formula & space group & system & method & remark & result \\
\hline
a free-standing (111) film of 3 cation layers cut from polar orthorhombic (Pca21) Hf0.5Zr0.5O2 & - & polar axis c, Hf and Zr in alternate planes, in-plane lattice relaxed, with areas as cut, bare & LDA on r2SCAN+rVV10 geometries & not checked against measurements & energy of the uncleaved crystal above the bulk monoclinic phase (space group P21/c) 43.3 meV per cation; vacuum level offset ΔE_vac (positive polar face minus negative polar face) -1.11 eV \\
gas-phase NbF₅ + SiH(CH₃)₃ ligand-exchange product complex before dissociation into NbHF₄ and SiF(CH₃)₃ & - & multiplicity = 1 & ωB97X-D3(BJ) & - & entropy difference ΔS vs. free reactants (298 K, 1 bar) -140.3 J/(mol K); Hirshfeld group charge Q of the atoms originating from the first reactant -0.17 e \\
amorphous TiO2 with 4.1 OH per nm², carrying the product of Ru(dmbd)(CO)3 → Ru(dmbd)(CO)2* + CO & - & reaction Ru(dmbd)(CO)2* + H2 → RuH(CO)2(dmbd·H)* (and then RuC8H12O2 leaves to the gas), 1.46 nm² cell, gas at 10 Pa & transition-state theory on optB88-vdW//r2SCAN+rVV10 & not checked against measurements; a lower path may exist; an upper limit; one patch of a glass that a learned potential made; the saddle may be that of another motion & base-10 logarithm of the per-site net rate in s⁻¹ at 150 °C, assuming no competing reactions -1.5; base-10 logarithm of the per-site net rate in s⁻¹ at 250 °C, assuming no competing reactions -0.1; base-10 logarithm of the per-site net rate in s⁻¹ at 350 °C, assuming no competing reactions 0.8; base-10 logarithm of the per-site net rate in s⁻¹ at 450 °C, assuming no competing reactions 1.5 \\
bare Ru(0001) & - & reaction Ru(cymene)(chd) → C16H21Ru* + H* (by C-H scission; Ru(cymene)(chd) = (1,3-cyclohexadiene)(p-cymene)ruthenium) at a full inhibitor layer of butanethiol (bound by BuSH → C4H9S* + ½ H2; 5.7 per nm²), 1.57 nm² cell & optB88-vdW//r2SCAN+rVV10 & not checked against measurements; from a constrained structure, not a true saddle & saddle-point energy relative to the isolated reactants 6.25 eV; reaction barrier from the adsorbed state 7.14 eV; increase in TS energy caused by the inhibitor, relative to the uninhibited surface, each at its best site 7.99 eV \\
the gas-phase protolysis ScCl3 + CH3OH → Sc(CH3O)Cl2 + HCl & - & - & r2SCAN-D4//ωB97X-D3(BJ) & the same calculation in ωB97M-V missed its lab check on transition metals' reaction enthalpies & reaction enthalpy ΔHr (298 K) 10.8 kJ/mol \\
nitrogen outdiffusion at the copper (111) surface & - & nitrogen at 2.0 atoms per nm², moving from its lowest energy minimum at depths of 2.15 to 4.3 Å to its lowest at depths up to 2.15 Å & BEEF-vdW on rescaled rev-vdW-DF2 geometries & - & overall barrier height excluding zero-point energy 1.29 eV \\
Al₂Cu & I4/mcm & Heᵢ migration, in the (001) plane, where transport is slowest & RPBE + harmonic transition-state theory on rescaled r2SCAN geometries and vibrations & not checked against measurements; most of the impurity would be trapped at vacancies, so a measured diffusivity would be lower & log10 diffusivity (m²/s, T = 100 °C) -19.6; log10 diffusivity (m²/s, T = 400 °C) -13.6; log10 diffusivity (m²/s, T = 800 °C) -10.8; effective activation energy of diffusivity, −kB d(ln D)/d(1/T), at 400 °C 1.00 eV; log10 D0 (D0 in m²/s, T = 400 °C) -6.1 \\
AlRh & Pm3̄m & suspended 0.58 nm diameter [100]-oriented nanowire, 6 atoms/cell, cell formula Al₃Rh₃ & PBEsol on rescaled r2SCAN geometries & - & g(EF), electronic density of states per atom at the Fermi level 0.623 states/(eV atom) \\
AlZr₂ & I4/mcm & r2SCAN-relaxed structure & hybrid DFT (HSE06) & - & areal ballistic conductance for transport normal to the (001) plane 0.599 ×10¹⁵ S/m²; areal ballistic conductance for transport normal to the (100) plane 0.451 ×10¹⁵ S/m²; areal ballistic conductance for transport normal to the (110) plane 0.451 ×10¹⁵ S/m²; areal ballistic conductance for transport normal to the (101) plane 0.608 ×10¹⁵ S/m²; areal ballistic conductance for transport normal to the (111) plane 0.575 ×10¹⁵ S/m² \\
CdS & P63mc & I2 stacking fault on (0001), under 3% tensile strain along the plane's normal, counting the work against that constant stress & PBEsol on r2SCAN geometries & not checked against measurements & planar fault energy 5.5 mJ/m² \\
*SiBrCl → *SiBr + *Cl on t-WSi₂(112) (tetragonal phase, Si-terminated) & - & - & RPBE//rev-vdW-DF2 & not checked against measurements & ΔrE for separately adsorbed species -0.41 eV \\
gaseous MoCl(PMe3) & - & name: chloro(trimethylphosphine)molybdenum & ωB97M-V without VV10//ωB97X-D3(BJ) & not checked against measurements & mean electronic polarisability at zero frequency 19.4 Å^3 \\